compound  symmetry  case  theory  remark  result
a-InGaZnO (In:Ga:Zn = 3:2:1)  -  Zn atom (bonded to 4 O; 2.68 Å from the defect) at interstitial H (charge +1; as a hydroxyl; nearest metals Ga at 2.4 Å, Zn at 2.7 Å, In at 2.7 Å, Ga at 2.8 Å and In at 3.2 Å)  HSE06 on r²SCAN geometries  such values missed their lab check; a learned potential made the glass  ⁶⁷Zn NMR quadrupolar coupling parameter C_Q 22.4 MHz
HfZrO4  Pc  Mg on Hf's site next to N on O's site, polar orthorhombic phase, Hf and Zr in alternate (001) planes, charge +2, spin 1/2, on the O site with 2 Hf and 1 Zr at a mean 2.11 Å, about C1 symmetry, nucleus: Hf with 6 O at 2.06 to 2.24 Å and 1 N at 2.31 Å, 2.31 Å from the atom with the most spin  DD-PBE0 on HSE06 geometries  the isotropic part lacks core polarization  isotropic hyperfine coupling constant of ¹⁷⁷Hf -7.83 MHz; ¹⁷⁷Hf dipolar HFC A_dip (A∥ = A_iso + 2A_dip) 0.94 MHz